Calculated properties

| crystal | system | theory | remark | result |
|---|---|---|---|---|
| amorphous phase of In-Ga-Zn-O with 3:1:1 cation stoichiometry | O atom (bonded to 2 In and 2 Zn; 3.52 Å from the defect) at an O vacancy (charge +2; the missing O was bonded to 2 In and 1 Zn; nearest metals In at 2.6 Å, In at 2.6 Å, Zn at 2.9 Å, Ga at 3.1 Å and In at 3.5 Å) | LAK on r²SCAN geometries | such values missed their lab check; a learned potential made the glass; includes a lasting rearrangement of the glass | ¹⁷O quadrupolar coupling constant C_Q 2.94 MHz |
| a-InGaZnO4 model prepared by cooling at 270 K/ps | O atom (bonded to 3 Ga at 1.85 to 2.02 Å), sample 4, generated by quenching, no defect introduced | DFT (r2SCAN) | such values missed their lab check; a learned potential made the glass | ¹⁷O quadrupolar coupling constant C_Q 4.51 MHz; EFG asymmetry parameter η 0.34 |
| amorphous In2O3 | O atom (bonded to 3 In; 3.70 Å from the defect) at an O vacancy (charge 0; the missing O was bonded to 3 In; nearest metals In at 1.9 Å, In at 2.4 Å, In at 3.1 Å, In at 3.7 Å and In at 3.8 Å) | HSE06 on r²SCAN geometries | such values missed their lab check; a learned potential made the glass; the structure isn't a minimum in HSE06; it may ionize in a larger cell; includes a lasting rearrangement of the glass | ¹⁷O quadrupolar coupling constant C_Q -4.89 MHz |
| amorphous phase of In-Ga-Zn-O with 1:1:2 cation stoichiometry | O atom (neighbours Zn at 1.95 Å (which has 4 O), In at 2.18 Å (6 O), In at 2.20 Å (4 O), In at 2.23 Å (5 O); 2.85 Å from the defect) at an O vacancy holding two H (charge 0; as two H on metals; the missing O was bonded to 2 In and 2 Zn; nearest metals Zn at 1.8 Å, In at 2.2 Å, In at 2.4 Å, Zn at 3.0 Å and Ga at 3.4 Å) | DFT (r2SCAN) | such values missed their lab check; a learned potential made the glass | ¹⁷O quadrupolar coupling constant C_Q 1.76 MHz; EFG asymmetry parameter η 0.42 |
| amorphous phase of In-Ga-Zn-O with 2:1:1 cation stoichiometry | O atom (bonded to 1 In, 1 Ga and 2 Zn at 1.89 to 2.14 Å), sample 6, generated by quenching, no defect introduced | HSE06 on r²SCAN geometries | such values missed their lab check; a learned potential made the glass | ¹⁷O quadrupolar coupling constant C_Q 4.61 MHz |
| amorphous indium zinc oxide with an atomic In:Zn ratio of 2:1 | O atom (of a hydroxyl; neighbours In at 2.21 Å (which has 6 O), In at 2.28 Å (6 O); H at 0.967 Å; 0.97 Å from the defect) at an O vacancy holding two H (charge +2; as one H on metal and a hydroxyl; the missing O was bonded to 2 In and 2 Zn; nearest metals In at 2.0 Å, Zn at 2.1 Å, In at 2.7 Å, Zn at 3.3 Å and Zn at 3.4 Å) | DFT (r2SCAN) | such values missed their lab check; a learned potential made the glass | ¹⁷O quadrupolar coupling constant C_Q -6.31 MHz; EFG asymmetry parameter η 0.36 |
| amorphous In-Zn oxide (In:Zn = 1:2) | O atom (bonded to 2 In and 2 Zn; 2.85 Å from the defect) at an O vacancy holding one H (charge -1; as H on metal; the missing O was bonded to 1 In and 2 Zn; nearest metals Zn at 1.8 Å, Zn at 2.0 Å, In at 2.2 Å, In at 3.2 Å and Zn at 3.3 Å) | LAK on r²SCAN geometries | such values missed their lab check; a learned potential made the glass; it may ionize in a larger cell; metals trap two of the electrons, and in HSE06 such forms are almost never as stable as charge +1 | ¹⁷O quadrupolar coupling constant C_Q -3.82 MHz |
| amorphous indium gallium oxide with an atomic In:Ga ratio of 2:1 | O atom (of a hydroxyl; neighbours Ga at 1.91 Å (which has 5 O), Ga at 2.08 Å (5 O), In at 2.52 Å (6 O); H at 0.978 Å; 0.98 Å from the defect) at interstitial H (charge +1; as a hydroxyl; nearest metals Ga at 2.4 Å, In at 2.4 Å, Ga at 2.6 Å, Ga at 2.6 Å and In at 2.8 Å) | DFT (r2SCAN) | such values missed their lab check; a learned potential made the glass; includes a lasting rearrangement of the glass; the sign means little, as η is near 1 | ¹⁷O quadrupolar coupling constant C_Q -4.76 MHz; EFG asymmetry parameter η 0.92 |
| amorphous phase of In-Ga-Zn-O with 1:4:1 cation stoichiometry | O atom (bonded to 2 Ga and 1 Zn; 2.82 Å from the defect) at interstitial H (charge +1; as a hydroxyl; nearest metals Ga at 2.3 Å, Zn at 2.5 Å, Ga at 2.5 Å, Ga at 2.5 Å and Zn at 2.8 Å) | LAK on r²SCAN geometries | such values missed their lab check; a learned potential made the glass | ¹⁷O quadrupolar coupling constant C_Q 4.31 MHz |
| amorphous In-Zn oxide (In:Zn = 1:3) | O atom (of a hydroxyl; neighbours Zn at 1.98 Å (which has 4 O), Zn at 2.09 Å (4 O), Zn at 2.13 Å (5 O); H at 1.026 Å; 1.03 Å from the defect) at interstitial H (charge +1; as a hydroxyl; nearest metals Zn at 2.3 Å, Zn at 2.3 Å, Zn at 2.5 Å, Zn at 2.5 Å and In at 2.6 Å) | HSE06 on r²SCAN geometries | such values missed their lab check; a learned potential made the glass | ¹⁷O quadrupolar coupling constant C_Q -3.11 MHz; EFG asymmetry parameter η 0.65 |
| amorphous phase of In-Ga-Zn-O with 2:1:2 cation stoichiometry | O atom (bonded to 2 Ga and 1 Zn; 2.78 Å from the defect) at interstitial H (charge -1; as a hydroxyl; nearest metals Zn at 2.3 Å, Ga at 2.5 Å, Ga at 2.5 Å, Zn at 2.6 Å and Zn at 2.8 Å) | HSE06 on r²SCAN geometries | such values missed their lab check; a learned potential made the glass; metals trap two of the electrons, and in HSE06 such forms are almost never as stable as charge +1 | ¹⁷O quadrupolar coupling constant C_Q 5.46 MHz |
| amorphous Ga-Zn oxide (Ga:Zn = 1:1) | O atom (bonded to 1 Ga and 2 Zn; 2.67 Å from the defect) at interstitial H (charge -1; as H on metal; nearest metals Zn at 1.6 Å, Zn at 1.9 Å, Ga at 2.2 Å, Ga at 3.0 Å and Ga at 3.1 Å) | HSE06 on r²SCAN geometries | such values missed their lab check; a learned potential made the glass; usually not the lowest form at this charge | ¹⁷O quadrupolar coupling constant C_Q 5.72 MHz |
| amorphous In-Ga-Zn oxide (In:Ga:Zn = 2:1:3) | O atom (bonded to 2 In and 2 Zn; 3.52 Å from the defect) at an O vacancy (charge 0; the missing O was bonded to 2 In and 2 Zn; nearest metals Zn at 1.6 Å, In at 1.7 Å, In at 2.4 Å, Zn at 2.4 Å and Zn at 3.7 Å) | DFT (r2SCAN) | such values missed their lab check; a learned potential made the glass; the sign means little, as η is near 1 | ¹⁷O quadrupolar coupling constant C_Q -1.97 MHz; EFG asymmetry parameter η 0.93 |
| amorphous Ga2O3 | O atom (bonded to 3 Ga at 1.91 to 1.93 Å), sample 4, generated by quenching, no defect introduced | r²SCAN with semicore states | such values missed their lab check; a learned potential made the glass | ¹⁷O quadrupolar coupling constant C_Q 3.63 MHz |
| amorphous indium zinc oxide with an atomic In:Zn ratio of 1:1 | O atom (bonded to 2 In and 2 Zn; 2.94 Å from the defect) at interstitial H (charge -1; as a hydroxyl; nearest metals Zn at 2.7 Å, In at 2.7 Å, In at 2.8 Å, Zn at 2.8 Å and In at 3.0 Å) | HSE06 on r²SCAN geometries | such values missed their lab check; a learned potential made the glass; it may ionize in a larger cell; metals trap two of the electrons, and in HSE06 such forms are almost never as stable as charge +1; includes a lasting rearrangement of the glass | ¹⁷O quadrupolar coupling constant C_Q -3.37 MHz |
| amorphous In-Ga-Zn oxide (In:Ga:Zn = 10:1:1) | O atom (bonded to 4 In at 2.13 to 2.38 Å), defect-free, quenched sample 2 | r²SCAN with semicore states | such values missed their lab check; a learned potential made the glass | ¹⁷O quadrupolar coupling constant C_Q -2.60 MHz |
| amorphous phase of In-Ga-Zn-O with 1:3:2 cation stoichiometry | O atom (bonded to 1 In, 1 Ga and 1 Zn at 1.83 to 2.19 Å), sample 5, generated by quenching, no defect introduced | HSE06 on r²SCAN geometries | such values missed their lab check; a learned potential made the glass | ¹⁷O quadrupolar coupling constant C_Q 6.10 MHz |
| amorphous indium gallium oxide with an atomic In:Ga ratio of 3:1 | O atom (bonded to 1 In and 2 Ga; 2.77 Å from the defect) at interstitial H (charge -1; as a hydroxyl; nearest metals In at 2.6 Å, Ga at 2.8 Å, Ga at 2.8 Å, In at 2.9 Å and Ga at 3.0 Å) | HSE06 on r²SCAN geometries | such values missed their lab check; a learned potential made the glass; it may ionize in a larger cell; metals trap two of the electrons, and in HSE06 such forms are almost never as stable as charge +1 | ¹⁷O quadrupolar coupling constant C_Q 3.66 MHz |
| amorphous phase of In-Ga-Zn-O with 2:2:1 cation stoichiometry | O atom (bonded to 1 In and 2 Ga at 1.82 to 2.11 Å), sample 2, generated by quenching, no defect introduced | DFT (r2SCAN) | such values missed their lab check; a learned potential made the glass | ¹⁷O quadrupolar coupling constant C_Q 4.74 MHz; EFG asymmetry parameter η 0.69 |
| amorphous phase of In-Ga-Zn-O with 1:3:6 cation stoichiometry | O atom (bonded to 1 In, 2 Ga and 1 Zn; 2.83 Å from the defect) at interstitial H (charge -1; as H on metal; nearest metals Ga at 1.6 Å, Zn at 2.0 Å, Zn at 2.1 Å, Zn at 3.2 Å and Zn at 3.3 Å) | LAK on r²SCAN geometries | such values missed their lab check; a learned potential made the glass; usually not the lowest form at this charge | ¹⁷O quadrupolar coupling constant C_Q 3.01 MHz |
| amorphous phase of In-Ga-Zn-O with 3:1:2 cation stoichiometry | O atom (bonded to 2 In and 2 Zn; 3.01 Å from the defect) at interstitial H (charge -1; as H on metal; nearest metals Zn at 1.7 Å, In at 1.9 Å, Ga at 2.4 Å, Zn at 3.2 Å and In at 3.3 Å) | DFT (r2SCAN) | such values missed their lab check; a learned potential made the glass; usually not the lowest form at this charge | ¹⁷O quadrupolar coupling constant C_Q -2.53 MHz; EFG asymmetry parameter η 0.44 |
| amorphous phase of In-Ga-Zn-O with 1:2:1 cation stoichiometry | O atom (bonded to 2 In and 2 Ga at 1.87 to 2.48 Å), sample 4, generated by quenching, no defect introduced | HSE06 on r²SCAN geometries | such values missed their lab check; a learned potential made the glass | ¹⁷O quadrupolar coupling constant C_Q 3.09 MHz |
| amorphous In-Zn oxide (In:Zn = 1:5) | O atom (bonded to 1 In and 3 Zn; 3.76 Å from the defect) at an O vacancy (charge 0; the missing O was bonded to 3 In; nearest metals In at 1.8 Å, In at 1.9 Å, In at 2.3 Å, Zn at 3.1 Å and Zn at 3.2 Å) | DFT (r2SCAN) | such values missed their lab check; a learned potential made the glass | ¹⁷O quadrupolar coupling constant C_Q -2.35 MHz; EFG asymmetry parameter η 0.29 |
| amorphous In-Ga-Zn oxide (In:Ga:Zn = 4:2:3) | O atom (bonded to 2 In and 2 Ga; 3.20 Å from the defect) at an O vacancy holding one H (charge -1; as H on metal; the missing O was bonded to 1 In, 1 Ga and 2 Zn; nearest metals In at 1.4 Å, In at 2.1 Å, In at 2.1 Å, Zn at 3.0 Å and Ga at 3.4 Å) | HSE06 on r²SCAN geometries | such values missed their lab check; a learned potential made the glass; metals trap two of the electrons, and in HSE06 such forms are almost never as stable as charge +1 | ¹⁷O quadrupolar coupling constant C_Q 2.37 MHz |
| amorphous gallium zinc oxide with an atomic Ga:Zn ratio of 1:2 | O atom (bonded to 4 Zn; 3.12 Å from the defect) at interstitial H (charge -1; as H on metal; nearest metals Zn at 1.7 Å, Zn at 1.7 Å, Zn at 2.6 Å, Ga at 2.6 Å and Zn at 3.4 Å) | DFT (r2SCAN) | such values missed their lab check; a learned potential made the glass; usually not the lowest form at this charge | ¹⁷O quadrupolar coupling constant C_Q -1.88 MHz; EFG asymmetry parameter η 0.13 |